Computed values

compound & space group & functional & density of states within about 0.4 eV of the Fermi level [states/eV per atom] \\
\hline
tetragonal CuIr3La2P4 & P-4m2 & rev-vdW-DF2 & 0.416 \\
tetragonal ZnAuY2 & P4/mmm & r2SCAN & 0.615 \\